According to DD-r2SCAN, Ag on Hf's site in monoclinic HfO2 (space group P21/c) (net spin 0 μB at charge +1 and 1 μB at charge 0) (remark: one charge is never the lowest (negative U)) has an E(+1/0) - E$_{VBM}$ of 1.68 eV and an E$_{CBM}$ - E(+1/0) of 4.90 eV.
At the harmonic transition-state theory on rev-vdW-DF2 level, the reaction Ta((CH3)3CN)(N(CH3)2)(NH3)* → Ta((CH3)3CN)(HN(CH3)2)(NH2)* on N-terminated ε-TaN(10-11) (remark: this method missed its lab check on barriers) shows a log10 k$_{f}$(200 °C) in s⁻¹ of -1.5, a log10 k$_{f}$(300 °C) in s⁻¹ of 1.1, a log10 k$_{f}$(400 °C) in s⁻¹ of 2.8 and a log10(k_−1/s⁻¹), reverse step, T = 300 °C of 0.0.